Computed values

Sc₆Bi₂SbTe₃ in C2/m, No. 12
functional: r2SCAN meta-GGA
density of electronic states g(E) within roughly 0.4 eV on either side of the Fermi level: 0.575 states/eV per atom

WCr₂PtC in P4/mmm, No. 123, +1% biaxial strain parallel to (001)
functional: rMGGAC
density of electronic states g(E) within roughly 0.4 eV on either side of the Fermi level: 0.621 states/eV per atom
maximum atom-resolved spin moment: 2.386 Bohr magnetons

ordered Mg₃Si₀.₅Ge₁.₅ in Immm, No. 71
functional: TASK
density of electronic states g(E) within roughly 0.4 eV on either side of the Fermi level: 0.242 states/eV per atom

magnesium manganese(III) oxide (MgMn₂O₄) in R3m, No. 160
functional: r2SCAN meta-GGA
remark: not the ground state
density of electronic states g(E) within roughly 0.4 eV on either side of the Fermi level: 0.255 states/eV per atom
spin polarization near E_F: 99.94 %
maximum atom-resolved spin moment: 4.352 Bohr magnetons

NiTi in P-3, +2.25% shear strain between [0001] and [1-100]
functional: r2SCAN meta-GGA
density of electronic states g(E) within roughly 0.4 eV on either side of the Fermi level: 1.079 states/eV per atom
energy difference ΔE with respect to the unstrained lattice: 0.950 meV/atom
τ_shear: 1.030 GPa

TaMnSe5 in P21/m, spins ferromagnetic
functional: BEEF-vdW
density of electronic states g(E) within roughly 0.4 eV on either side of the Fermi level: 0.318 states/eV per atom
spin polarization near E_F: 52.45 %
maximum atom-resolved spin moment: 3.553 Bohr magnetons

La₂Y₄Li₅Cu in I4/mmm, No. 139
functional: r2SCAN meta-GGA
density of electronic states g(E) within roughly 0.4 eV on either side of the Fermi level: 1.046 states/eV per atom

MoW3Te8 in Pm
functional: r2SCAN+D3(BJ)
density of electronic states g(E) within roughly 0.4 eV on either side of the Fermi level: 0.236 states/eV per atom

Zr₃InN₂ in P6₃/mmc, No. 194
functional: TM
density of electronic states g(E) within roughly 0.4 eV on either side of the Fermi level: 0.484 states/eV per atom

Ni₅Cu₃In₄ in P3m1, No. 156, 4 GPa
functional: r2SCAN meta-GGA
density of electronic states g(E) within roughly 0.4 eV on either side of the Fermi level: 0.517 states/eV per atom

Mg₅ZrTa₃ in C2/m, No. 12, C2/m chemical order, 43% hetero-pairs
functional: DFT (PBEsol)
density of electronic states g(E) within roughly 0.4 eV on either side of the Fermi level: 0.593 states/eV per atom
energy relative to the ordered Imm2 structure: -3.519 meV/atom

Y3Pt4As4 in Immm
functional: r2SCAN+rVV10
density of electronic states g(E) within roughly 0.4 eV on either side of the Fermi level: 0.339 states/eV per atom

MgCdCu₄O₆ in Pmm2, No. 25
functional: rMS-RPBEl
density of electronic states g(E) within roughly 0.4 eV on either side of the Fermi level: 0.321 states/eV per atom

CaGaIn in P6₃/mmc, No. 194
functional: r2SCAN meta-GGA
remark: doubtful: it relaxed to a cell whose proportions differ from the given one's by over 8%
density of electronic states g(E) within roughly 0.4 eV on either side of the Fermi level: 0.398 states/eV per atom

CuGe₄ in P3₁21, No. 152
functional: HSE06 hybrid DFT
density of electronic states g(E) within roughly 0.4 eV on either side of the Fermi level: 0.352 states/eV per atom

Hf₃Ti₂Se₉Te in P3m1, No. 156, 1.5 GPa
functional: HSE06 hybrid DFT
density of electronic states g(E) within roughly 0.4 eV on either side of the Fermi level: 0.152 states/eV per atom

Pd₂Ni₁₃ in P1̄, No. 2, lattice fixed to that of Pd₂Cu₁₃
functional: r2SCAN meta-GGA
density of electronic states g(E) within roughly 0.4 eV on either side of the Fermi level: 1.196 states/eV per atom
spin polarization near E_F: -76.21 %
maximum atom-resolved spin moment: 0.883 Bohr magnetons

Ti₄CoSe₈ in C2/m, No. 12
functional: r2SCAN meta-GGA
density of electronic states g(E) within roughly 0.4 eV on either side of the Fermi level: 0.444 states/eV per atom
spin polarization near E_F: -21.37 %
maximum atom-resolved spin moment: 1.912 Bohr magnetons

Mn2Co3Si in P63/mmc
functional: PBEsol+SOC
density of electronic states g(E) within roughly 0.4 eV on either side of the Fermi level: 1.120 states/eV per atom
maximum atom-resolved spin moment: 3.311 Bohr magnetons
largest magnitude of the atomic orbital moment μ_L: 0.071 Bohr magnetons

Ni₃AuSn₂ in P6₃/mmc, No. 194, +1.5% biaxial strain parallel to (0001)
functional: MVS
density of electronic states g(E) within roughly 0.4 eV on either side of the Fermi level: 0.524 states/eV per atom

C14 TiCr2 in P63/mmc, -2.25% biaxial strain in the (10-10) plane, other dimensions held
functional: DFT (PBEsol)
density of electronic states g(E) within roughly 0.4 eV on either side of the Fermi level: 0.715 states/eV per atom
energy difference ΔE with respect to the unstrained lattice: 21.01 meV/atom
average in-plane stress (tensile positive): -12.15 GPa

PdFeOTe in Pmmn, No. 59, FM configuration
functional: r2SCAN meta-GGA
density of electronic states g(E) within roughly 0.4 eV on either side of the Fermi level: 0.545 states/eV per atom
spin polarization near E_F: -17.71 %
maximum atom-resolved spin moment: 3.467 Bohr magnetons

TaMoWReSe₈ in Pmm2, No. 25
functional: HSE06+D3(BJ)
density of electronic states g(E) within roughly 0.4 eV on either side of the Fermi level: 0.271 states/eV per atom

Ti₅Co₆Cu in Immm, No. 71, under uniaxial strain of -1.5% in the [001] direction
functional: DFT (PBEsol)
density of electronic states g(E) within roughly 0.4 eV on either side of the Fermi level: 0.886 states/eV per atom
energy difference ΔE with respect to the unstrained lattice: 0.922 meV/atom
uniaxial tensile stress (negative in compression): -1.687 GPa

ordered ReSe₁.₅Te₀.₅ in P6̄m2, No. 187
functional: TASK
density of electronic states g(E) within roughly 0.4 eV on either side of the Fermi level: 0.466 states/eV per atom
spin polarization near E_F: 71.46 %
maximum atom-resolved spin moment: 1.122 Bohr magnetons

IrNi₃Pt₆Al₂ in P3m1, No. 156
functional: BEEF-vdW
density of electronic states g(E) within roughly 0.4 eV on either side of the Fermi level: 1.230 states/eV per atom

La8Pd2Se2S3O in C2/m, at 3 GPa
functional: optB88-vdW
density of electronic states g(E) within roughly 0.4 eV on either side of the Fermi level: 0.613 states/eV per atom

CoPt3Al12 in P4/mmm, -0.75% biaxial strain in the (001) plane
functional: MS1
density of electronic states g(E) within roughly 0.4 eV on either side of the Fermi level: 0.393 states/eV per atom
energy difference ΔE with respect to the unstrained lattice: 1.493 meV/atom
average in-plane stress (tensile positive): -2.178 GPa

Cr₄TlGa in P4/nmm, No. 129
functional: mBEEF
density of electronic states g(E) within roughly 0.4 eV on either side of the Fermi level: 0.851 states/eV per atom
spin polarization near E_F: 21.56 %
maximum atom-resolved spin moment: 2.824 Bohr magnetons

HfAl₁₂ in Fm3̄m, No. 225
functional: WC+SOC
density of electronic states g(E) within roughly 0.4 eV on either side of the Fermi level: 0.433 states/eV per atom

Pu₃Sn in P4mm, No. 99, +1.5% biaxial strain parallel to (100)
functional: DFT (PBEsol)
density of electronic states g(E) within roughly 0.4 eV on either side of the Fermi level: 3.337 states/eV per atom
average in-plane stress (tensile positive): 1.328 GPa

HfV₃O₈ in C2/m, No. 12
functional: r2SCAN meta-GGA
density of electronic states g(E) within roughly 0.4 eV on either side of the Fermi level: 0.385 states/eV per atom
spin polarization near E_F: 99.85 %
maximum atom-resolved spin moment: 1.128 Bohr magnetons